SCAN run on Ba₂Ag₂Te₃ (space group R-3m) finished: volume = 34.6 Å³ per atom
r2SCAN+rVV10 run on Zr₂O (space group P312) finished: shear modulus = 86 GPa, Young's modulus = 220 GPa
DFT-r2SCAN run on Fe₅Ni₃ (space group Cmmm) finished: density = 8.26 g/cm³, energy above competing phases = 37 meV/atom, cohesive energy = 4.71 eV/atom, states at Fermi level = 0.65 per eV per atom
DFT-r2SCAN run on Al₅C₃N (space group P6₃mc), (10-10) slab finished: surface energy = 1.63 J/m²
DFT-r2SCAN run on UAu₄ (space group I4/m) finished: formation energy = -0.37 eV per atom
r2SCAN+U run on CaSnF₆ (space group R-3) finished: density = 3.31 g/cm³
the study of doping limits (r2SCAN, against HSE06's band edges) run on Y2Ge2O7 (space group P41212) finished: p-type doping limit above the valence-band top = 1.94 eV, n-type doping limit below the conduction-band bottom = 0.97 eV
DFT-r2SCAN run on CoSbSe (space group P2/m) finished: largest atomic moment = 0.30 μB, magnetisation = 0.04 T, size of the spin polarisation at Fermi level = 14 %, lead of parallel spins over the best other order = 5 meV per magnetic atom
r2SCAN+rVV10 run on NbS₂ (space group P6₃/mmc) finished: barrier to sliding = 2.93 meV/Å², barrier to sliding, at the harder gap if there are two = 2.93 meV/Å²
a fit to the RPA's screening (on r2SCAN's bands) run on CaMg₂N₂ (space group P-3m1) finished: inverse range of the screening = 1.32 Å⁻¹
DFT-r2SCAN run on Mn2GeO4 (space group Imma) finished: formation energy = -1.91 eV per atom
r2SCAN+rVV10 run on Cu₂MgGeSe₄ (space group I-42m) finished: density = 5.02 g/cm³, energy above competing phases = 24 meV/atom, cohesive energy = 3.68 eV/atom
DFT-r2SCAN run on SrCu₂As₂ (space group I4/mmm), (116) slab finished: surface energy = 0.56 J/m²
DFT-r2SCAN run on GdPt₂Zn₃ (space group P6/mmm), (21-31) slab finished: work function = 4.07 eV
DFT-r2SCAN run on Hf₄GaC₂ (space group Cmcm), interstitial N (Nᵢ) finished: binding energy of one added N atom = 1.58 eV, volume that one added N atom takes up = 9.3 Å³, change of the cell's net moment with one N atom added = 0.00 μB
DFT-r2SCAN run on Gd4Ni2Si2Bi (space group Pnma) finished: bulk modulus = 76 GPa
DFT-HSE06 run on LaBi₃Te₆ (space group R3m) finished: calculated least direct gap = 0.99 eV, calculated band gap with spin-orbit coupling = 0.00 eV
r2SCANh run on Sc₁₇GaIr₆O₃₆ (space group P1) finished: formation energy = -3.00 eV per atom
DFT-r2SCAN run on Mn₂Ni (space group Pnma) finished: density = 7.21 g/cm³, energy above competing phases = 42 meV/atom, cohesive energy = 3.86 eV/atom, states at Fermi level = 0.38 per eV per atom
r2SCAN+rVV10 run on NaGe₃SbTe₅ (space group Cm) finished: shear modulus = 20 GPa, Young's modulus = 50 GPa
DFT-r2SCAN run on Ca₇ZnMo₈O₃₂ (space group P1) finished: formation energy = -2.64 eV per atom
DFT-r2SCAN run on HgCd3O4 (space group Pmn21), (230) surface (remark: perhaps lowered by a distortion) finished: surface energy = 0.78 J/m²
DFT-r2SCAN run on Zr2PdGa3 (space group Cm), neutral Pd vacancy, Pd-rich finished: formation energy = 2.09 eV
DFT-PBEsol run on SrAg₉Zn₂ (space group I4₁/amd) finished: calculated band gap = 0.00 eV
DFT-HSE06 run on SrErAuSe3 (space group Cmcm) (remark: 4f levels left out) finished: calculated least direct gap = 2.01 eV
DFT-r2SCAN run on Pt15AlSn4 (space group P4/mmm), (115) surface (remark: on (115), with the saddle 0.14 eV below the gas) finished: barrier to splitting gaseous H2O in r2SCAN = 0.00 eV
r2SCAN+U run on Mo₄O₄(PO₄)₅ (space group Cc) finished: volume = 14.4 Å³ per atom
DFT-r2SCAN run on Pd5GaAl2 (space group I4/mmm) finished: bulk modulus = 166 GPa
DFT-r2SCAN run on Cu₁₅TiMo₈O₃₂ (space group P1) (remark: the magnetic order is undecided) finished: net magnetic moment = 0.02 μB per atom
r2SCAN+rVV10 run on Sc2Zr3N4 (space group C2/m) finished: net magnetic moment = 0.00 μB per atom
DFT-r2SCAN run on MgIr4B4 (space group P42/n) finished: density = 12.25 g/cm³, energy above competing phases = 21 meV/atom, cohesive energy = 6.45 eV/atom, states at Fermi level = 0.47 per eV per atom
r2SCAN+rVV10 run on Li2MgSiO4 (space group Pc) finished: formation energy = -2.86 eV per atom